Formula  System  Theory  Remark  Most stable defect charge state with the Fermi energy at the valence-band maximum of GaAs [e]  Most stable defect charge when the Fermi energy is at the bottom of the GaAs conduction band [e]
As vacancy with added O near the Al2O3/As-terminated GaAs(001) interface  d = 0.7 Å into GaAs, interface 1: upper As-term. GaAs(001)/Al2O3  HSE06 hybrid DFT  one site in one model; shallow levels aren't counted  1  -1